Calculations on CrFe2Ru [P4mm] with BEEF-vdW (remark: not the ground state; doubtful: it includes the strain energy of another functional's geometry) yield a ΔE<sub>f</sub> of 0.12 eV/atom.